First-principles data

We ran HSE06 + spin-orbit coupling on monoclinic TeSeO in No. 11 and found that its intrinsic S at T = 900 K (DOS scattering model) is -843 μV K⁻¹.
We ran r²SCAN + spin-orbit coupling on tetragonal CdP<sub>2</sub> and found that its intrinsic S at T = 900 K (DOS scattering model) is -672 μV K⁻¹.
We ran HSE06 + spin-orbit coupling on monoclinic AlLaTe<sub>2</sub> in No. 6 and found that its intrinsic S at T = 300 K (DOS scattering model) is 847 μV K⁻¹, its intrinsic S at T = 600 K (DOS scattering model) is 418 μV K⁻¹ and its intrinsic S at T = 900 K (DOS scattering model) is 274 μV K⁻¹.
When SrYAuTe3 in P21/m is calculated with r²SCAN + spin-orbit coupling (remark: The undoped crystal's own electrons and holes change the coefficient by 10 μV/K or more up to 10¹⁸ per cm³ at 600 K and up to 10¹⁹ at 900 K, and the second set's often at heavier doping and lower temperature too. Those values hang on the gap, and on giving electrons and holes the same relaxation time. r2SCAN usually makes a gap too narrow. HSE06 gives these bands a gap of 0.79 eV), the intrinsic S at T = 300 K (DOS scattering model) is -43 μV K⁻¹, the intrinsic S at T = 600 K (DOS scattering model) is -112 μV K⁻¹ and the intrinsic S at T = 900 K (DOS scattering model) is -127 μV K⁻¹.
We ran r²SCAN + spin-orbit coupling on rhombohedral InGeTe<sub>3</sub> in No. 148 (remark: The undoped crystal's own electrons and holes change the coefficient by 10 μV/K or more up to 10¹⁹ per cm³ at 900 K, and the second set's often at heavier doping and lower temperature too. Those values hang on the gap, and on giving electrons and holes the same relaxation time. r2SCAN usually makes a gap too narrow. HSE06 gives these bands a gap of 0.95 eV) and found that its intrinsic S at T = 600 K (DOS scattering model) is 21 μV K⁻¹ and its intrinsic S at T = 900 K (DOS scattering model) is -70 μV K⁻¹.
We ran HSE06 + spin-orbit coupling on rhombohedral Sn<sub>2</sub>Rb<sub>2</sub>O<sub>3</sub> in No. 166 and found that its intrinsic S at T = 900 K (DOS scattering model) is 602 μV K⁻¹.
When hexagonal Ta<sub>7</sub>Cu<sub>3</sub>O<sub>19</sub> in No. 176 is calculated with r²SCAN + spin-orbit coupling (remark: The undoped crystal's own electrons and holes change the coefficient by 10 μV/K or more up to 10¹⁸ per cm³ at 900 K, and the second set's often at heavier doping and lower temperature too. Those values hang on the gap, and on giving electrons and holes the same relaxation time. r2SCAN usually makes a gap too narrow. In the DFT code and without spin-orbit coupling, HSE06 gives these bands a gap of 2.45 eV), the intrinsic S at T = 900 K (DOS scattering model) is -751 μV K⁻¹.
We ran HSE06 + spin-orbit coupling on triclinic As<sub>2</sub>Te<sub>2</sub>S in No. 2 and found that its intrinsic S at T = 600 K (DOS scattering model) is -379 μV K⁻¹ and its intrinsic S at T = 900 K (DOS scattering model) is -308 μV K⁻¹.
When BiMgO3 in Pnma is calculated with HSE06 + spin-orbit coupling, the intrinsic S at T = 300 K (DOS scattering model) is -9 μV K⁻¹, the intrinsic S at T = 600 K (DOS scattering model) is 7 μV K⁻¹ and the intrinsic S at T = 900 K (DOS scattering model) is 18 μV K⁻¹.
When monoclinic ZnCu<sub>2</sub>SiTeSe<sub>3</sub> in No. 8 is calculated with r²SCAN + spin-orbit coupling (remark: The undoped crystal's own electrons and holes change the coefficient by 10 μV/K or more up to 10¹⁸ per cm³ at 600 K and up to 10¹⁹ at 900 K, and the second set's often at heavier doping and lower temperature too. Those values, of which some even have their sign reversed, hang on the gap, and on giving electrons and holes the same relaxation time. r2SCAN usually makes a gap too narrow. HSE06 gives these bands a gap of 1.27 eV), the intrinsic S at T = 600 K (DOS scattering model) is -519 μV K⁻¹ and the intrinsic S at T = 900 K (DOS scattering model) is -348 μV K⁻¹.
We ran r²SCAN + spin-orbit coupling on In2S in P31m (remark: The undoped crystal's own electrons and holes change the coefficient by 10 μV/K or more up to 10²⁰ per cm³ at 300 K, up to 10²⁰ at 600 K and up to 10²¹ at 900 K, and the second set's often at heavier doping and lower temperature too. Those values hang on the overlap, and on giving electrons and holes the same relaxation time. r2SCAN can close a real gap. HSE06 gives these bands no gap) and found that its intrinsic S at T = 300 K (DOS scattering model) is 27 μV K⁻¹, its intrinsic S at T = 600 K (DOS scattering model) is 29 μV K⁻¹ and its intrinsic S at T = 900 K (DOS scattering model) is 29 μV K⁻¹.
We ran r²SCAN + spin-orbit coupling on Si2TeSe3 in Cm and found that its intrinsic S at T = 900 K (DOS scattering model) is -822 μV K⁻¹.
We ran HSE06 + spin-orbit coupling on orthorhombic Ag<sub>2</sub>SiSe<sub>3</sub> in No. 36 and found that its intrinsic S at T = 900 K (DOS scattering model) is -818 μV K⁻¹.
We ran DFT-HSE06 on Li3NdSb2 in P-3m1 and found that its intrinsic S at T = 300 K (DOS scattering model) is 116 μV K⁻¹, its intrinsic S at T = 600 K (DOS scattering model) is 90 μV K⁻¹ and its intrinsic S at T = 900 K (DOS scattering model) is 77 μV K⁻¹.
When monoclinic Au<sub>2</sub>BaGeSe<sub>2</sub>S<sub>2</sub> in No. 5 is calculated with HSE06 + spin-orbit coupling, the intrinsic S at T = 900 K (DOS scattering model) is 65 μV K⁻¹.
When orthorhombic Sc<sub>2</sub>SrS<sub>4</sub> in No. 62 is calculated with r²SCAN + spin-orbit coupling, the intrinsic S at T = 900 K (DOS scattering model) is -499 μV K⁻¹.